According to HSE06, as a correction to r²SCAN+rVV10, the (001) surface plane of Ruddlesden–Popper Ba$_{3}$Sn$_{2}$O$_{7}$ has an ionisation energy by HSE06 of 4.77 eV and an electron affinity by HSE06 at the most stable face of 1.15 eV. At the HSE06, as a correction to r²SCAN+rVV10 level, the (001) surface of Cu2CdSiSe4 in I-42m shows an ionisation energy by HSE06 of 5.34 eV and an electron affinity by HSE06 at the most stable face of 3.79 eV. At the HSE06, as a correction to r²SCAN+rVV10 level, the (010) surface plane of monoclinic CdZn$_{2}$Te$_{3}$ in Cc, #9 shows an ionisation energy by HSE06 of 5.66 eV and an electron affinity by HSE06 of 3.65 eV. At the HSE06, as a correction to r²SCAN+rVV10 level, the (100) surface plane of monoclinic Co$_{3}$O$_{2}$F$_{4}$ in P2$_{1}$/c, #14 shows an ionisation energy by HSE06 of 7.63 eV and an electron affinity by HSE06 at the most stable face of 5.37 eV.